Simulation summary

1. surface step AlCl3* + ScBr3* → AlBrCl3* + ScBr2* on the Al/Sc-terminated (111) face of Al3Sc: RPBE//rev-vdW-DF2 (remark: only an estimate, as no saddle converged; further bonds break past the saddle; the top lies below the separated reactants or products) reaction barrier referenced to the separately adsorbed reactants 0.79 eV
2. adsorbate reaction H2* + Cl* ⟶ HCl* + H* on the (0001) surface of ruthenium: optB88-vdW//rev-vdW-DF2 (remark: the same calculation in rev-vdW-DF2 missed its lab check; probably too high; only an estimate, as no saddle converged) reaction barrier referenced to the separately adsorbed reactants 1.42 eV
3. surface reaction CH3C(CH2)N(ads) + O(ads) → CH3C(CH)N(ads) + OH(ads) on Mo(111): RPBE//rev-vdW-DF2 reaction barrier referenced to the separately adsorbed reactants 0.80 eV
4. the reaction RhCl(PF3)2* + BH2* → Rh(PF3)2* + BH2Cl* on Rh(211): optB88-vdW//rev-vdW-DF2 (remark: the same calculation in rev-vdW-DF2 missed its lab check; a bond is so stretched that an adsorbate may be little more than its pieces; the barrier may be far too high, as the path may not begin at the reactant's lowest pose; the path may not begin at the reactant's pose; only an estimate, as no saddle converged; further bonds break past the saddle) reaction barrier referenced to the separately adsorbed reactants 0.68 eV